Calculated properties

According to HSE06, the Ga vacancy near the interface between Al₂O₃ and Ga-terminated GaAs(001) (IF 1, upper cation-terminated (001) GaAs face against Al₂O₃, depth 6.1 Å in GaAs, NN: 4 As) (remark: one site in one model; a metastable level; the defect moves or rebonds away from this site; not converged with the cell's size; a broken-symmetry spin state; this method missed its lab check) has a 0/-1 CTL relative to the GaAs VBM of 0.32 eV, an energy from the 0/-1 defect transition level up to the GaAs CBM of 0.93 eV, a 0/-1 trap level above the valence band edge of amorphous Al₂O₃ of 3.06 eV and a (0/-1) charge transition level below the CBM of amorphous Al₂O₃ of 2.38 eV.